Calculated properties

## amorphous InGaZnO4 of low density (4.75 g/cm³), Zn atom (neighbours O at 1.91, 1.92 and 1.95 Å; H at 1.77 Å; nearest metal Zn at 2.90 Å; 1.69 Å from the defect) at an O vacancy holding one H (charge -1; as H on metal; the missing O was bonded to 1 In and 3 Zn; nearest metals Zn at 1.7 Å, In at 2.0 Å, Zn at 2.3 Å, Zn at 3.1 Å and Zn at 3.2 Å)
HSE06 ΔSCF on r²SCAN geometries results
remark: not checked against measurements; a learned potential made the glass; it may ionize in a larger cell; metals trap two of the electrons, and in HSE06 such forms are almost never as stable as charge +1; without the cell's charged background, about 0.2 eV higher per unit of positive charge
Zn 2p binding energy relative to the average for zinc in the defect-free film: 0.10 eV